DFT results

monoclinic Sr₂Sc₂O₅ [#12] by SevenNet-0 (machine-learned potential) -> min. optical phonon freq. at Γ (imag. as negative) 97.60 cm-1